Simulation summary

YTiO3 [Cc] by r2SCAN+U (remark: not an altermagnet) → spin polarisation of a current along its best direction 0.00 %, largest altermagnetic splitting 0.00 eV, mean altermagnetic splitting 0.000 eV
tetragonal barium manganese phosphide (BaMn2P2) [I4/mmm] by DFT-r2SCAN → spin polarisation of a current along its best direction 0.00 %, largest altermagnetic splitting 0.00 eV, mean altermagnetic splitting 0.000 eV
orthorhombic ferric titanate [Cmcm] by r2SCAN+U (remark: not an altermagnet) → spin polarisation of a current along its best direction 0.00 %, largest altermagnetic splitting 0.00 eV, mean altermagnetic splitting 0.000 eV
monoclinic cobalt pyrovanadate [C2/c] by r2SCAN+U (remark: not an altermagnet) → spin polarisation of a current along its best direction 0.00 %, largest altermagnetic splitting 0.00 eV, mean altermagnetic splitting 0.000 eV
Cu2GeO4 [I41/a] by r2SCAN+U+rVV10 (remark: not an altermagnet) → spin polarisation of a current along its best direction 0.00 %, largest altermagnetic splitting 0.00 eV, mean altermagnetic splitting 0.000 eV
tetragonal Mn2NiCu2 intermetallic [P4_2/m] by DFT-r2SCAN (remark: not an altermagnet) → spin polarisation of a current along its best direction 0.00 %, largest altermagnetic splitting 0.00 eV, mean altermagnetic splitting 0.000 eV
monoclinic strontium vanadium oxide (SrV2O5) [C2/c] by r2SCAN+U (remark: not an altermagnet, but too close in energy to one to be ranked) → spin polarisation of a current along its best direction 0.00 %, largest altermagnetic splitting 0.00 eV, mean altermagnetic splitting 0.000 eV
monoclinic NaCaY2Mn2Zr2O12 [Cc] by DFT-r2SCAN (remark: not an altermagnet) → spin polarisation of a current along its best direction 0.00 %, largest altermagnetic splitting 0.00 eV, mean altermagnetic splitting 0.000 eV
tetragonal YCo intermetallic [I4_1/amd] by DFT-r2SCAN → spin polarisation of a current along its best direction 40 %, largest altermagnetic splitting 0.53 eV, mean altermagnetic splitting 0.097 eV, lead of the best altermagnetic order over the best other 16.8 meV per magnetic atom
Cu2As2O7 [C2/m] by r2SCAN+U (remark: not an altermagnet) → spin polarisation of a current along its best direction 0.00 %, largest altermagnetic splitting 0.00 eV, mean altermagnetic splitting 0.000 eV
inverse trirutile Cr2WO6 [P42/mnm] by r2SCAN+U → spin polarisation of a current along its best direction 0.00 %, largest altermagnetic splitting 0.00 eV, mean altermagnetic splitting 0.000 eV, lead of the best altermagnetic order over the best other -15.1 meV per magnetic atom
monoclinic lanthanum nickel iridium oxide (La3Ni2IrO9) [C2/c] by r2SCAN+U (remark: not an altermagnet, but too close in energy to one to be ranked) → spin polarisation of a current along its best direction 0.00 %, largest altermagnetic splitting 0.00 eV, mean altermagnetic splitting 0.000 eV
tetragonal copper(II) oxide [P4_2/mmc] by DFT-r2SCAN → spin polarisation of a current along its best direction 0.00 %, largest altermagnetic splitting 0.00 eV, mean altermagnetic splitting 0.000 eV, lead of the best altermagnetic order over the best other -15.4 meV per magnetic atom
monoclinic trititanium pentoxide [P2_1/c] by r2SCAN+U (remark: not an altermagnet) → spin polarisation of a current along its best direction 0.00 %, largest altermagnetic splitting 0.00 eV, mean altermagnetic splitting 0.000 eV
orthorhombic nickel manganese oxide (NiMnO3) [Pnna] by r2SCAN+U (remark: not an altermagnet) → spin polarisation of a current along its best direction 0.00 %, largest altermagnetic splitting 0.00 eV, mean altermagnetic splitting 0.000 eV
Nb2MoO6 [P2/c] by r2SCAN+U (remark: not an altermagnet) → spin polarisation of a current along its best direction 0.00 %, largest altermagnetic splitting 0.00 eV, mean altermagnetic splitting 0.000 eV
tetragonal titanium technetium oxide (TiTcO4) [P-42_1m] by r2SCAN+U (remark: not an altermagnet) → spin polarisation of a current along its best direction 0.00 %, largest altermagnetic splitting 0.00 eV, mean altermagnetic splitting 0.000 eV
SrCuRuO5 [C2/c] by DFT-r2SCAN (remark: not an altermagnet) → spin polarisation of a current along its best direction 0.00 %, largest altermagnetic splitting 0.00 eV, mean altermagnetic splitting 0.000 eV
Ba2Sm2Fe4O11 [P4/mmm] by DFT-r2SCAN → spin polarisation of a current along its best direction 0.00 %, largest altermagnetic splitting 0.00 eV, mean altermagnetic splitting 0.000 eV, lead of the best altermagnetic order over the best other -162.9 meV per magnetic atom
orthorhombic Mn6CN2 [Pnnm] by r2SCAN+rVV10 → spin polarisation of a current along its best direction 17 %
tetragonal CeClF [P4_2/mmc] by r2SCAN+U → spin polarisation of a current along its best direction 17 %, largest altermagnetic splitting 0.48 eV, mean altermagnetic splitting 0.175 eV, lead of the best altermagnetic order over the best other 1.2 meV per magnetic atom
Cu2Ge3O8 [C2/m] by r2SCAN+U (remark: not an altermagnet) → spin polarisation of a current along its best direction 0.00 %, largest altermagnetic splitting 0.00 eV, mean altermagnetic splitting 0.000 eV
triclinic YRuBO5 [P-1] by DFT-r2SCAN (remark: not an altermagnet, but too close in energy to one to be ranked) → spin polarisation of a current along its best direction 0.00 %, largest altermagnetic splitting 0.00 eV, mean altermagnetic splitting 0.000 eV
orthorhombic copper scandium oxide (Cu3ScO6) [Cmmm] by r2SCAN+U (remark: not an altermagnet) → spin polarisation of a current along its best direction 0.00 %, largest altermagnetic splitting 0.00 eV, mean altermagnetic splitting 0.000 eV
tetragonal CeHSe [I4_1md] by DFT-r2SCAN (remark: not an altermagnet) → spin polarisation of a current along its best direction 0.00 %, largest altermagnetic splitting 0.00 eV, mean altermagnetic splitting 0.000 eV